Calculated properties

the gas-phase dissociative ionization e⁻ + MgEtCl → MgCl + C2H5⁺ + 2 e⁻
functional: B2GP-PLYP-D3(BJ)//ωB97X-D3(BJ)
remark: not checked against measurements
thermochemical onset at 0 K: 10.42 eV